DFT results

Task: estimate the r²SCAN+SOC result for FeRhSi (P4/nmm).
Answer: iron orbital moment m_orb for S ∥ c 0.046 Bohr magnetons, rhodium orbital moment m_orb for S ∥ c 0.011 Bohr magnetons, Fe orbital magnetic moment (spin quantization axis along a) 0.042 Bohr magnetons and Rh orbital magnetic moment (spin quantization axis along a) 0.014 Bohr magnetons

Q: What does r²SCAN+SOC give for FeCo₂Pt₉ (P4/mmm)?
A: The iron orbital moment m_orb for S ∥ c is 0.102 Bohr magnetons, the cobalt orbital moment m_orb for S ∥ c is 0.073 Bohr magnetons, the Fe orbital magnetic moment (spin quantization axis along a) is 0.071 Bohr magnetons and the Co orbital magnetic moment (spin quantization axis along a) is 0.082 Bohr magnetons.

Q: What does r²SCAN+SOC give for MnRh3Zn4 (P4/mmm)?
A: The manganese orbital moment m_orb for S ∥ c is 0.003 Bohr magnetons and the Mn orbital magnetic moment (spin quantization axis along a) is 0.019 Bohr magnetons.

Q: What does r²SCAN+SOC give for HfMn₄Ga (F-43m)?
A: The manganese orbital moment m_orb for S ∥ c is 0.007 Bohr magnetons and the Mn orbital magnetic moment (spin quantization axis along a) is 0.005 Bohr magnetons.

Q: What does r²SCAN+SOC give for TiW₃Fe₈ (P3m1)?
A: The titanium orbital moment m_orb for S ∥ c is -0.022 Bohr magnetons and the Ti orbital magnetic moment (spin quantization axis along a) is -0.041 Bohr magnetons.

Q: What does r²SCAN+SOC give for LaFe2Al (R3m)?
A: The lanthanum orbital moment m_orb for S ∥ c is -0.013 Bohr magnetons, the aluminum orbital moment m_orb for S ∥ c is -0.004 Bohr magnetons, the La orbital magnetic moment (spin quantization axis along a) is -0.014 Bohr magnetons and the Al orbital magnetic moment (spin quantization axis along a) is -0.002 Bohr magnetons.

Q: What does r²SCAN+SOC give for Sc₂FeAl₈ (P4/mmm)?
A: The iron orbital moment m_orb for S ∥ c is 0.036 Bohr magnetons and the Fe orbital magnetic moment (spin quantization axis along a) is 0.046 Bohr magnetons.

Q: What does r²SCAN+SOC give for HfCrB₄ (Cmmm)?
A: The Cr orbital magnetic moment (spin quantization axis along a) is 0.003 Bohr magnetons and the chromium orbital moment m_orb for S ∥ c is 0.010 Bohr magnetons.